First-principles data

Within PBE0-D3(BJ), gaseous Pt(MeCp)(CH3)3 is found to have a shortest Pt-C distance (centre to ligand) of 2.052 Å, a longest Pt-C distance (centre to ligand) of 2.33 Å, an intrinsic atomic orbital charge on the central Pt of 1.02 e and a Bader charge on the central Pt of 0.53 e.

Within r2SCAN+rVV10, wurtzite AlN with Sr on 8.33% of the cation sites and Hf on 8.33% of the cation sites (stress-free, one quasi-random Al40Sr4Hf4N48 cell) is found to have a mean Born effective charge of N (perpendicular to c) of -2.64 e and a mean Born effective charge of N (along c) of -2.81 e.

Within rev-vdW-DF2, a bilayer of GaSe-type In2SSe (S-In-In-Se from the bottom) on InSe sliding from AbbA BccB to AbbA CaaC stacking (sites lettered from the bottom, anions in capitals, strained to a common lattice) (remark: not checked against measurements) is found to have a lattice constant of 3.995 Å, a change in the electrostatic potential step (vacuum above minus below) of -24.2 mV and a switchable 2D polarization (half the magnitude of the change in the vertical dipole per area) of 0.107 pC/m.

the reaction SiF* → F* + Si* on Si-terminated C54-TiSi2(111) precovered with 8.8 Si per nm² (1.36 nm² cell) was studied in optB88-vdW//rev-vdW-DF2 (remark: the same calculation in rev-vdW-DF2 missed its lab check on clean surfaces' barriers), where its activation barrier from the adsorbed reactant equals 1.01 eV, its reverse activation barrier from the separately adsorbed products equals 0.88 eV and its energy of the transition state less that on the clean surface, both relative to the gas equals 0.45 eV.

Within r2SCAN+rVV10, the etch step *Mg + *OH + HCl(g) → *Mg-Cl + H2O(g) (HCl turning OH into H2O) on hydroxylated MgO(111), with 13.1 bridging OH per nm² (0.91 nm² cell) (remark: the saddle covers only a later part of the step; the saddle may be that of another motion; charges from the smooth valence density) is found to have a Bader charge of the reacting O atom at the transition state of -1.31 e, a Bader charge of the reacting Cl atom at the transition state of -0.80 e and a Bader charge of the reacting H atom at the transition state of 0.65 e.

Within hybrid DFT (HSE06), Fe replacing Zr (FeZr) in monoclinic ZrO2 (charge +1, spin 5/2, about C1 symmetry, nucleus: O with 1 Fe at 1.96 Å and 3 Zr at 2.19 to 2.56 Å, 1.96 Å from the atom with the most spin) is found to have a net p spin on the atom (in its PAW sphere) of 0.016 electrons.

CH2C(CH2)NC(CH2)N adsorbed on δ-Ni2Si(100) (b < a < c setting) with Ni termination was studied in rev-vdW-DF2, where its shortest bond from adsorbate C to surface Ni equals 2.00 Å, its shortest bond from adsorbate N to surface Si equals 1.74 Å, its shortest bond from adsorbate N to surface Ni equals 1.93 Å, its longest C-C bond length within the adsorbate equals 1.48 Å and its longest C-N bond length within the adsorbate equals 1.36 Å.

The reaction aniline → C6H6N* + H* (by C-H scission) on Co(0001), with a full layer of H in fcc hollows (0.84 nm² cell) was studied in r2SCAN+rVV10, where its Bader charge of the reacting C atom at the transition state equals -0.15 e and its Bader charge of the reacting H atom at the transition state equals -0.07 e.

the P_Al defect 4.2 Å beneath the Al/Ru-terminated (110) surface of RuAl was studied in rev-vdW-DF2, where its height of P above the clean surface's top atoms equals -4.23 Å, its displacement of P from the lattice site equals 0.02 Å, its distance from P to the nearest Ru equals 2.47 Å, its Bader charge of P equals -0.17 e and its largest displacement of a host atom equals 0.12 Å.

The reaction MoO2Br2 → MoO2Br* + Br* at a full inhibitor layer of acetylacetone (enol) (bound by Hacac → C5H7O2* + ½ H2; 3.4 per nm²) on bare TiN(100) slab (1.78 nm² cell, gas at 10 Pa) was studied in transition-state theory on optB88-vdW//r2SCAN+rVV10 (remark: not checked against measurements; from a constrained structure, not a true saddle; its electronic state is in doubt; the adsorbed precursor is ionized, so this holds only at about one per cell; with estimated vibrations), where its Arrhenius activation energy of the reaction from the adsorbed state (400 °C) equals 1.09 eV, its log10 of the rate constant of the reaction from the adsorbed state in s⁻¹ (400 °C) equals 3.0 and its log10 of the forward rate per site in s⁻¹, ignoring the reverse reaction (400 °C) equals -2.6.

An In atom (bonded to 4 O; 2.60 Å from the defect) at interstitial H (charge +1; as a hydroxyl; nearest metals In at 2.5 Å, In at 2.6 Å, In at 2.7 Å, Zn at 2.9 Å and Ga at 3.2 Å) in low-density a-InGaZnO4 (ρ = 4.75 g/cm³) was studied in DFT (r2SCAN) (remark: such values missed their lab check, which had only other elements; a learned potential made the glass), where its quadrupole coupling C_Q of ¹¹⁵In equals 325 MHz and its field-gradient asymmetry η equals 0.43.

the aqueous oxidation of the Si-Si bond of Si(GeH3)(SiH3)(OH)-SiH3 (a cluster model of SiGe) by peracetic acid (3 further explicit waters, etchant at 1 mol/L, multistep oxidation) was studied in ωB97M-V/SMD//B3LYP-D4 (remark: this method missed its lab check), where its Gibbs energy of the product complex relative to the separated reactants (25 °C) equals -504.5 kJ/mol.